{"compound": "HfPd2", "space_group": "Fmmm, No. 69", "method": "TM", "volume per atom [Å³ per atom]": 17}
{"compound": "BaSrCa2O8", "space_group": "C2/m, No. 12", "method": "MS1", "ΔE_f [eV atom⁻¹]": -2.1}